Rb₄Au₂O (I4/mmm) | DFT (r2SCAN) | energy of formation: -0.62 eV per atom
ScTi2InC (P4/mmm) | DFT (r2SCAN) | mean Bader basin volume (Sc): 10.8 Å³ | mean Bader basin volume (Ti): 11.9 Å³ | mean Bader basin volume (In): 31.3 Å³ | mean Bader basin volume (C): 15.4 Å³
D022 NbPd₃ | DFT (r2SCAN) | colour CIELAB (L*): 79 | colour CIELAB (a*): 3 | colour CIELAB (b*): -8 | colour CIELAB (C*): 9
Ra₂PrBiO₆ (R-3) | DFT (r2SCAN) | electron mass (in the ab plane): 0.44 m_e | electron mass (along c): 0.45 m_e
Cs₂CrCl₅·4H₂O (C2/c) | hybrid DFT (HSE06) | sizes of the largest moments within atomic spheres (Cr): 2.49 μB
Zr₅Pb₃Si (P6₃/mcm) | DFT (r2SCAN) | resistivity times mean free path along worst axis: 31.5 ×10⁻¹⁶ Ω m²
C₄H₆N₄O (P2₁/c) | r2SCAN+rVV10 | elastic constant (C46): 0.1 GPa
Dy₂Mo₃O₁₀(SeO₃)₂·H₂O (P2₁/m) | r2SCAN shifted to the HSE06 gap (remark: 4f levels left out) | theoretical onset above band gap: 0.99 eV | onset of direct absorption at 10 per μm: 4.21 eV | direct absorption at 589 nm: 0.00 per μm | efficiency of an ideal solar cell 0.5 μm thick by direct absorption: 1.8 %